GaMnF5 (C2/c, monoclinic) was studied in r2SCAN+U+rVV10, where its energy of formation equals -2.92 eV per atom. Y4SrBa2O9 (R3, rhombohedral) was studied in BEEF-vdW, where its density equals 5.22 g/cm³.